Calculated properties

Co₄CuGa₅(110) surface in P4/mmm, no. 123 (8.0 Å slab) was studied in PBEsol, where its net magnetization equals 0.03 μB/atom.

A (010) thin film of PtCoGe (roughly 9 angstroms thick, using the ordered phase's crystallographic axes, outermost cobalt atoms replaced by ruthenium) was studied in HSE06, where its net magnetization equals 0.53 μB/atom.

FeCo₃Ge(110) surface in Cmcm, no. 63 (7.6 Å slab) was studied in HSE03, where its net magnetization equals 1.71 μB/atom.

Within HSE06, MnFeZnAl in Pmmm, no. 47 is found to have a net magnetization of 1.66 μB/atom.